Computed values

When Ga substituting for In (site 1 of 4) in a sheet of In4Se3S (12.5% Ga) is calculated with HSEsol+SOC, the conduction band minimum below the vacuum level is 4.26 eV.
We ran GGA-PBEsol on a two-dimensional (2D) nanosheet of GaSF and found that its conduction band minimum below the vacuum level is 4.70 eV.
We ran r2SCAN+SOC on the (100) surface of Pb4SnSSe4 (C2/m) (12.3 Å film) and found that its conduction band minimum below the vacuum level is 4.01 eV.
We ran r²SCAN on Cs3ClBr2(10-10) surface (No. 164) (13.0 Å thick film) and found that its conduction band minimum below the vacuum level is 1.26 eV.
We ran r²SCAN on a (110) film of LaPtAs (about 7 Å thick (on the ordered crystal's own axes), with Y for the outermost La) and found that its conduction band minimum below the vacuum level is 3.93 eV.
We ran HSE on Pb4SnSe4Te(010) surface (No. 8) (6.5 Å thick film) and found that its conduction band minimum below the vacuum level is 3.79 eV.
We ran r²SCAN on the (100) surface of TiGeO4 (I-4m2) (7.4 Å film) and found that its conduction band minimum below the vacuum level is 4.19 eV.
We ran GGA-PBEsol on the (100) surface of BeZn2Te3 (Imm2) (4.2 Å film) and found that its conduction band minimum below the vacuum level is 3.00 eV.
When CaGeO3(001) surface (No. 15) (10.7 Å thick film) is calculated with MS0, the conduction band minimum below the vacuum level is 2.45 eV.
When CaAg2GeF8(010) surface (No. 65) (7.6 Å thick film) is calculated with r²SCAN, the conduction band minimum below the vacuum level is 3.99 eV.
We ran PBEsol+D3(BJ) on the (11-20) surface plane of sodium lanthanum chloride Na3LaCl6 (No. 148) (7.0 Å thick film) and found that its conduction band minimum below the vacuum level is 2.37 eV.
When the (101) surface plane of magnesium gallium telluride MgGa2Te4 (No. 121) (10.7 Å thick film) is calculated with HISS, the conduction band minimum below the vacuum level is 4.01 eV.